With r²SCAN+rVV10, we obtain for trigonal Au4Ba3Mg2Sr2 (P-3m1) a mean Bader atomic volume of barium of 30.2 Å³, a mean Bader atomic volume of strontium of 33.0 Å³, a mean Bader atomic volume of magnesium of 13.3 Å³ and a mean Bader atomic volume of gold of 49.0 Å³.

With r²SCAN+U, we obtain for MnZrV2O6 (P1) a mean Bader atomic volume of manganese of 10.1 Å³, a mean Bader atomic volume of zirconium of 10.4 Å³, a mean Bader atomic volume of vanadium of 8.0 Å³ and a mean Bader atomic volume of oxygen of 12.4 Å³.

With r²SCAN, we obtain for Zr4NbRu5 (P4/mmm) a mean Bader atomic volume of zirconium of 12.9 Å³, a mean Bader atomic volume of niobium of 13.7 Å³ and a mean Bader atomic volume of ruthenium of 20.8 Å³.

Calculations on rhombohedral Al4GaPd2 (R-3m) with r²SCAN yield a mean Bader atomic volume of palladium of 31.3 Å³, a mean Bader atomic volume of gallium of 21.8 Å³ and a mean Bader atomic volume of aluminum of 9.6 Å³.

Calculations on tetragonal BaP2Zn (I4/mmm) with r²SCAN yield a mean Bader atomic volume of barium of 25.8 Å³, a mean Bader atomic volume of zinc of 13.0 Å³ and a mean Bader atomic volume of phosphorus of 26.1 Å³.

Calculations on ThAs2 (Pnma) with r²SCAN yield a mean Bader atomic volume of thorium of 21.8 Å³ and a mean Bader atomic volume of arsenic of 25.5 Å³.

Calculations on YNi4As2 (R-3m) with r²SCAN yield a mean Bader atomic volume of yttrium of 15.0 Å³, a mean Bader atomic volume of nickel of 11.7 Å³ and a mean Bader atomic volume of arsenic of 19.0 Å³.

Calculations on KNa5Be8O11 (P-1) with r²SCAN yield a mean Bader atomic volume of potassium of 18.2 Å³, a mean Bader atomic volume of sodium of 8.6 Å³, a mean Bader atomic volume of beryllium of 1.5 Å³ and a mean Bader atomic volume of oxygen of 17.3 Å³.

Calculations on CaCuTi(PO4)3 (R3c) with r²SCAN yield a mean Bader atomic volume of calcium of 13.1 Å³, a mean Bader atomic volume of copper of 7.5 Å³, a mean Bader atomic volume of titanium of 6.8 Å³, a mean Bader atomic volume of phosphorus of 2.8 Å³ and a mean Bader atomic volume of oxygen of 15.7 Å³.

Calculations on monoclinic AuHf4Si4 (C2/m) with r²SCAN yield a mean Bader atomic volume of hafnium of 14.6 Å³, a mean Bader atomic volume of gold of 21.8 Å³ and a mean Bader atomic volume of silicon of 18.2 Å³.

Calculations on monoclinic TiVW4 (C2/m) with r²SCAN yield a mean Bader atomic volume of titanium of 9.6 Å³, a mean Bader atomic volume of vanadium of 10.8 Å³ and a mean Bader atomic volume of tungsten of 18.1 Å³.

With r²SCAN, we obtain for hexagonal B3Co7Tm2 (P6/mmm) a mean Bader atomic volume of thulium of 13.6 Å³, a mean Bader atomic volume of cobalt of 11.9 Å³ and a mean Bader atomic volume of boron of 8.2 Å³.

With r²SCAN, we obtain for rhombohedral BaH6Pt (R-3m) a mean Bader atomic volume of barium of 26.2 Å³, a mean Bader atomic volume of platinum of 21.1 Å³ and a mean Bader atomic volume of hydrogen of 8.0 Å³.

Calculations on Ca2Ir2ZnIn3 (Cm) with r²SCAN yield a mean Bader atomic volume of calcium of 14.1 Å³, a mean Bader atomic volume of iridium of 27.4 Å³, a mean Bader atomic volume of zinc of 18.2 Å³ and a mean Bader atomic volume of indium of 23.7 Å³.

With r²SCAN, we obtain for trigonal PdPt2Sr6 (P-31m) a mean Bader atomic volume of strontium of 28.7 Å³, a mean Bader atomic volume of palladium of 67.6 Å³ and a mean Bader atomic volume of platinum of 50.2 Å³.

Calculations on tetragonal AgLa2PdSb4 (P-4m2) with r²SCAN+rVV10 yield a mean Bader atomic volume of lanthanum of 22.6 Å³, a mean Bader atomic volume of palladium of 20.4 Å³, a mean Bader atomic volume of silver of 19.0 Å³ and a mean Bader atomic volume of antimony of 30.4 Å³.

With r²SCAN, we obtain for tetragonal Bi2BrDyO4 (P4/mmm) a mean Bader atomic volume of dysprosium of 13.0 Å³, a mean Bader atomic volume of bismuth of 20.2 Å³, a mean Bader atomic volume of oxygen of 13.2 Å³ and a mean Bader atomic volume of bromine of 32.8 Å³.

With r²SCAN+U, we obtain for trigonal Ba3O9PuTi2 (P-3m1) a mean Bader atomic volume of barium of 21.8 Å³, a mean Bader atomic volume of plutonium of 15.1 Å³, a mean Bader atomic volume of titanium of 6.9 Å³ and a mean Bader atomic volume of oxygen of 13.0 Å³.

Calculations on SrIr2GaSn (P4/nmm) with r²SCAN yield a mean Bader atomic volume of strontium of 17.9 Å³, a mean Bader atomic volume of iridium of 25.6 Å³, a mean Bader atomic volume of gallium of 14.7 Å³ and a mean Bader atomic volume of tin of 19.6 Å³.

With r²SCAN, we obtain for tetragonal Mn5Si (P4/mmm) a mean Bader atomic volume of manganese of 13.1 Å³ and a mean Bader atomic volume of silicon of 13.0 Å³.

Calculations on tetragonal Pt4VZn3 (P4/mmm) with r²SCAN yield a mean Bader atomic volume of vanadium of 9.7 Å³, a mean Bader atomic volume of platinum of 18.4 Å³ and a mean Bader atomic volume of zinc of 10.2 Å³.

Calculations on rhombohedral C6H4Br5Mo2S4 (R-3) with r²SCAN+rVV10 yield a mean Bader atomic volume of molybdenum of 13.7 Å³, a mean Bader atomic volume of carbon of 11.5 Å³, a mean Bader atomic volume of hydrogen of 6.1 Å³, a mean Bader atomic volume of sulfur of 25.0 Å³ and a mean Bader atomic volume of bromine of 34.6 Å³.

Calculations on tetragonal GaSbSn2 (I-42d) with r²SCAN+rVV10 yield a mean Bader atomic volume of gallium of 24.2 Å³, a mean Bader atomic volume of tin of 32.2 Å³ and a mean Bader atomic volume of antimony of 38.8 Å³.

With r²SCAN, we obtain for Hf6PtZn5 (Immm) a mean Bader atomic volume of hafnium of 15.9 Å³, a mean Bader atomic volume of platinum of 25.8 Å³ and a mean Bader atomic volume of zinc of 18.4 Å³.